Simulation summary

When gaseous ZrClI⁻ (doublet, anion of: chloroiodozirconium) is calculated with ωB97M-V//ωB97X-D3(BJ) (remark: a ground state's spin is unsure), the electronic energy of the quartet relative to the doublet is 0.29 eV.

We ran B2GP-PLYP-D3(BJ)//ωB97X-D3(BJ) on gaseous Rh(OMe)2 (name: dimethoxorhodium) and found that its electronic energy of the quartet relative to the doublet is 0.11 eV.